Simulation summary

## monoclinic NbTe$_{2}$ (C2/m, no. 12), ε$_{biax}$ = -0.5% in the (100) plane
BLYP results
density of states N(E) averaged over approximately E$_{F}$ ± 0.2 eV: 0.451 states/eV per atom

## YFeIn intermetallic (C2/m, no. 12)
DFT-r2SCAN results
density of states N(E) averaged over approximately E$_{F}$ ± 0.2 eV: 0.667 states/eV per atom
DOS spin polarization near E$_{F}$: -20.71 %
maximum local spin moment: 2.439 Bohr magnetons

## NiRh3Co4 (P4mm), -2.25% uniaxial strain along [110]
DFT-r2SCAN results
density of states N(E) averaged over approximately E$_{F}$ ± 0.2 eV: 1.033 states/eV per atom
DOS spin polarization near E$_{F}$: -32.08 %
maximum local spin moment: 1.993 Bohr magnetons

## MoCo$_{5}$ intermetallic (Cmmm, no. 65), ε$_{biax}$ = +1.5% in the (100) plane
DFT-r2SCAN results
density of states N(E) averaged over approximately E$_{F}$ ± 0.2 eV: 0.946 states/eV per atom
DOS spin polarization near E$_{F}$: -34.89 %
maximum local spin moment: 1.721 Bohr magnetons
elastic strain energy: 3.382 meV per atom
half-trace of the in-plane stress tensor (compression negative): 2.921 GPa

## δ-Sb$_{2}$Te, under uniaxial strain of -1.5% in the [11$\bar{2}$0] direction
OFR2 results
density of states N(E) averaged over approximately E$_{F}$ ± 0.2 eV: 0.074 states/eV per atom

## TaSeS (R$\bar{3}$m, no. 166)
SCAN results
density of states N(E) averaged over approximately E$_{F}$ ± 0.2 eV: 0.542 states/eV per atom

## magnesium nickel gallium oxide Mg$_{2}$NiGaO$_{6}$ (R3, no. 146), keeping the Mg$_{2}$PtGaO$_{6}$ lattice
DFT-r2SCAN results
remark: doubtful: the average over energy may be far from the value at the Fermi level itself, and can even change the other way
density of states N(E) averaged over approximately E$_{F}$ ± 0.2 eV: 0.547 states/eV per atom

## strontium gold phosphide SrAu$_{2}$P$_{2}$ (I4/mmm, no. 139)
WC results
density of states N(E) averaged over approximately E$_{F}$ ± 0.2 eV: 0.262 states/eV per atom

## CaYAg$_{2}$Ga$_{4}$ intermetallic (Amm2, no. 38), under uniaxial strain of -1.5% in the [100] direction
OFR2 results
density of states N(E) averaged over approximately E$_{F}$ ± 0.2 eV: 0.314 states/eV per atom

## WNi$_{7}$ intermetallic (P$\bar{6}$m2, no. 187)
DFT-PBEsol results
density of states N(E) averaged over approximately E$_{F}$ ± 0.2 eV: 0.983 states/eV per atom

## cadmium nitride Cd$_{3}$N$_{2}$ (R$\bar{3}$c, no. 167)
LAK results
density of states N(E) averaged over approximately E$_{F}$ ± 0.2 eV: 0.109 states/eV per atom

## Rh$_{3}$NiAl$_{6}$ intermetallic (Amm2, no. 38), P = 12 GPa
DFT-r2SCAN results
density of states N(E) averaged over approximately E$_{F}$ ± 0.2 eV: 0.412 states/eV per atom

## ordered Sn$_{0.4}$Ge$_{0.6}$Se$_{0.4}$Te$_{0.6}$ (R$\bar{3}$m, no. 166)
vdW-DF2 results
density of states N(E) averaged over approximately E$_{F}$ ± 0.2 eV: 0.026 states/eV per atom

## Pd6Cu2Zn (Fmmm)
DFT-HSE06 results
density of states N(E) averaged over approximately E$_{F}$ ± 0.2 eV: 0.383 states/eV per atom

## tin telluride SnTe$_{2}$ (P6$_{3}$mc, no. 186), ε$_{biax}$ = -2% in the (0001) plane
DFT (LDA) results
remark: doubtful: it relaxed to a cell whose proportions differ from the given one's by over 8%
density of states N(E) averaged over approximately E$_{F}$ ± 0.2 eV: 0.529 states/eV per atom
elastic strain energy: 4.820 meV per atom
half-trace of the in-plane stress tensor (compression negative): -1.290 GPa

## Nb3Sb (Pm-3n)
DFT (LDA) results
remark: doubtful: the average over energy may be far from the value at the Fermi level itself, and can even change the other way
density of states N(E) averaged over approximately E$_{F}$ ± 0.2 eV: 0.609 states/eV per atom

## ruthenium tungsten oxide RuWO$_{4}$ (Cmmm, no. 65)
WC results
density of states N(E) averaged over approximately E$_{F}$ ± 0.2 eV: 0.472 states/eV per atom

## silver manganese iodide Ag$_{2}$MnI$_{6}$ (Fm$\bar{3}$m, no. 225)
MS1 results
density of states N(E) averaged over approximately E$_{F}$ ± 0.2 eV: 0.210 states/eV per atom
DOS spin polarization near E$_{F}$: 2.42 %
maximum local spin moment: 3.287 Bohr magnetons

## CeNi$_{2}$Al$_{3}$ intermetallic (P6/mmm, no. 191)
DFT-HSE06 results
density of states N(E) averaged over approximately E$_{F}$ ± 0.2 eV: 0.447 states/eV per atom

## L12 Co$_{3}$V, ε$_{biax}$ = +3% in the (111) plane
DFT-PBEsol results
density of states N(E) averaged over approximately E$_{F}$ ± 0.2 eV: 0.965 states/eV per atom
average Fermi velocity: 2.528 10⁵ m/s
elastic strain energy: 33.80 meV per atom
half-trace of the in-plane stress tensor (compression negative): 16.29 GPa

## PdAl$_{3}$Bi$_{3}$ intermetallic (I4mm, no. 107)
DFT-HSE06 results
remark: doubtful
density of states N(E) averaged over approximately E$_{F}$ ± 0.2 eV: 0.473 states/eV per atom

## MgNiGa intermetallic (I4mm, no. 107)
DFT-PBEsol results
density of states N(E) averaged over approximately E$_{F}$ ± 0.2 eV: 0.377 states/eV per atom
average Fermi velocity: 5.963 10⁵ m/s
G$_{Hill}$: 46.40 GPa
VRH-averaged elastic modulus E: 118.5 GPa
elastic stiffness coefficient c$_{11}$: 130.6 GPa
elastic stiffness coefficient c$_{12}$: 91.30 GPa

## 2H-WSSe (P6$_{3}$mc, no. 186)
r²SCAN+rVV10 results
density of states N(E) averaged over approximately E$_{F}$ ± 0.2 eV: 0.322 states/eV per atom

## CoCu intermetallic (P3m1, no. 156), P = 2 GPa
r²SCAN+rVV10 results
density of states N(E) averaged over approximately E$_{F}$ ± 0.2 eV: 0.430 states/eV per atom
average Fermi velocity: 5.926 10⁵ m/s
DOS spin polarization near E$_{F}$: -37.90 %
maximum local spin moment: 1.795 Bohr magnetons